First-principles data

## Na<sub>2</sub>ZnV<sub>2</sub>O<sub>7</sub> (P-42<sub>1</sub>m)
HSE06 results
magnetic moment: 0.0 μB/atom

## B2 ScRh (Pm-3m), (111) surface
r2SCAN results
workfunction: 3.6 eV